DFT results

We ran r²SCAN on an ordered alloy with aluminum at a site fraction x = 1/16 on the germanium sublattice of Ge [Fd-3m] (neutral Ge15Al cell of symmetry F-43m) (remark: good to about 1 Å³) and found that its ΔV per Al atom vs. the undoped host is 2.2 Å3.